Formula  Symmetry  System  Method  Result
normal spinel MgAl2O4  -  cerium substitutional on magnesium (Ce_Mg)  DD-RSH-CAM  distance from the Ce atom to its nearest neighbour, O (charge +2) 2.05 Å; displacement of the Ce atom from the lattice site (charge +2) 0.00 Å; distance from the Ce atom to its nearest neighbour, O (charge +1) 2.14 Å; displacement of the Ce atom from the lattice site (charge +1) 0.01 Å; distance from the Ce atom to its nearest neighbour, O (charge 0) 2.15 Å; displacement of the Ce atom from the lattice site (charge 0) 0.01 Å
YAG (Y3Al5O12)  No. 230  cerium substitutional on yttrium (Ce_Y)  hybrid DFT (HSE06)  distance from the Ce atom to its nearest neighbour, O (charge +1) 2.28 Å; displacement of the Ce atom from the lattice site (charge +1) 0.00 Å; distance from the Ce atom to its nearest neighbour, O (charge 0) 2.38 Å; displacement of the Ce atom from the lattice site (charge 0) 0.02 Å; distance from the Ce atom to its nearest neighbour, O (charge -1) 2.41 Å; displacement of the Ce atom from the lattice site (charge -1) 0.02 Å
cubic SrTiO3  No. 221  cerium substitutional on titanium (Ce_Ti)  DFT (r2SCAN)  distance from the Ce atom to its nearest neighbour, O (charge 0) 2.13 Å; displacement of the Ce atom from the lattice site (charge 0) 0.00 Å